According to DFT (PBE), InGaP2 [P3m1] (-1.6% biaxial strain in the (0001) plane) has a computed E_g^dir of 0.788 eV. In the lab, unstrained Ga0.5In0.5P (alloy, F-43m) shows a band gap of 1.98 eV.

According to DFT-LDA, TlSe-type TlS has a formation energy of -0.27 eV atom⁻¹. In the lab, it shows a formation enthalpy of -52.72 kJ/mol (298 K).